| Formula | Space group | Case | Functional | Remark | VBM depth below vacuum [eV] |
|---|---|---|---|---|---|
| r-boron nitride | R3m, No. 160 | 2D sheet, 3-layer | LDA | doubtful | 5.84 |
| Ge2BiSb3Te8 | Pm | sheet, 1 layer | LDA | doubtful | 4.81 |
| SnGe₅(010) surface | Imm2, No. 44 | H-terminated 18.5 Å slab | PBEsol | - | 4.13 |
| Zr₈N₈Cl₆IBr | - | 2D sheet | HSE06@PBE | doubtful | 7.22 |